Simulation summary

V2AlC MAX phase (P63/mmc), dilute Fe solute
functional: r2SCAN
remark: it replaces Al
solution enthalpy at the solid solubility limit: 0.51 eV
change in volume on solute incorporation: -1.4 Å³ per solute atom
magnetic moment m of the solute: 3.0 Bohr magnetons

niobium boride (Nb3B4) (Immm), dilute solid solution of silicon
functional: r2SCAN
remark: it replaces B
solution enthalpy at the solid solubility limit: 1.35 eV
change in volume on solute incorporation: 8.0 Å³ per solute atom

dysprosium ruthenium silicide (DyRu2Si2) (I4/mmm), dilute solid solution of zirconium
functional: r2SCAN
remark: it replaces Dy
solution enthalpy at the solid solubility limit: 0.18 eV
change in volume on solute incorporation: -5.0 Å³ per solute atom

ε-Fe2N, dilute solid solution of cobalt
functional: r2SCAN
remark: it replaces Fe
solution enthalpy at the solid solubility limit: 0.59 eV
change in volume on solute incorporation: -0.7 Å³ per solute atom
magnetic moment m of the solute: -1.1 Bohr magnetons

Sr-Rh-Ga compound SrRh2Ga2 (Fddd), dilute solid solution of aluminum
functional: r2SCAN
remark: it replaces Ga
solution enthalpy at the solid solubility limit: 0.47 eV
change in volume on solute incorporation: 0.1 Å³ per solute atom

η-Ta2N3 (Pnma), dilute scandium substitutional on tantalum (ScTa)
functional: r2SCAN
remark: Another defect let the crystal relax to a form that is 3 meV per atom lower, so the crystal may be unstable, though in a metal so small a gain may come from the sampling of k-points
solution enthalpy at the solid solubility limit: 0.93 eV
change in volume on solute incorporation: 1.4 Å³ per solute atom

B2 RuAl (Pm-3m), dilute V solute
functional: r2SCAN
remark: it replaces Al
solution enthalpy at the solid solubility limit: 0.01 eV
change in volume on solute incorporation: -0.1 Å³ per solute atom

ThCr2Si2-type BaRu2As2, dilute solid solution of silicon
functional: r2SCAN
remark: it replaces As
solution enthalpy at the solid solubility limit: 0.30 eV
change in volume on solute incorporation: -0.5 Å³ per solute atom

niobium copper silicide (Nb4CuSi) (P4/mcc), dilute boron substitutional on silicon (BSi)
functional: r2SCAN
solution enthalpy at the solid solubility limit: 0.67 eV
change in volume on solute incorporation: -7.2 Å³ per solute atom

Pd2Si (P-62m), dilute Mn solute
functional: r2SCAN
remark: it replaces Pd
solution enthalpy at the solid solubility limit: 0.03 eV
change in volume on solute incorporation: 1.4 Å³ per solute atom
magnetic moment m of the solute: 4.0 Bohr magnetons

tetragonal MoB, dilute solid solution of aluminum
functional: r2SCAN
remark: it replaces Mo
solution enthalpy at the solid solubility limit: 0.74 eV
change in volume on solute incorporation: -1.2 Å³ per solute atom

Mn-Cu compound MnCu3 (Pm-3m), dilute solid solution of tin
functional: r2SCAN
remark: it replaces Mn
solution enthalpy at the solid solubility limit: 0.03 eV
change in volume on solute incorporation: 6.3 Å³ per solute atom